Calculated properties

- Ga2Te3 (Imm2): r2SCAN net magnetization 0.00 μB per atom
- GdPb (P4/mmm), (110) surface plane: r2SCAN specific surface energy 0.74 J/m2
- monoclinic Cu2SiS3: r2SCAN theoretical density 3.99 g/cm3, formation energy ΔEcp relative to the most competing phases 6 meV per atom, atomisation energy per atom 4.10 eV per atom [measured: density = 3.63 g/cm³ (low-temperature)]
- MnIrO4 (I41md): r2SCAN+rVV10 enthalpy of formation -1.51 eV per atom
- Ba3P4 (Fdd2): r2SCAN bulk modulus B0 37 GPa
- Gd2Cu2As3O (P21/m): r2SCAN bulk modulus B0 89 GPa
- Sc2GeTe (R-3m): G₀W₀@HSE06 with spin-orbit coupling E_inv (G0W0, negative for inverted bands) 0.53 eV, G₀W₀ margin of the topological class 0.53 eV
- ScIn3S6 (R3): HSE06 calculated direct band gap 2.51 eV, calculated electronic band gap Eg with SOC included 2.37 eV
- InAlN2 (Pna21): G₀W₀@r2SCAN, with spin-orbit coupling where it matters, averaged at 300 K, over all directions direction-averaged hole mass from G0W0 2.14 m₀
- Ca3Zr2O7 (I4/mmm): HSE06 calculated energy gap 4.63 eV
- Hf2Zr2O (P-3m1): r2SCAN rigidity modulus 53 GPa, tensile modulus 140 GPa
- Li8CoO6 (P63cm): r2SCAN+U average volume per atom 9.3 A^3/atom